Ga3In4As4Sb3 [R3m, #160]
functional: DFT-r2SCAN
volume: 29 Å³/atom

Ba2CaS3 [P-3m1]
functional: DFT (LDA)
volume: 28 Å³/atom

FePt2Ni intermetallic [P4/mmm, #123], uniaxially strained by +1% along [100]
functional: EAM (force field)
volume: 13 Å³/atom

MgZn2HgSe4 (magnesium zinc mercury selenide) [Ama2, #40]
functional: DFT-PBEsol
volume: 25 Å³/atom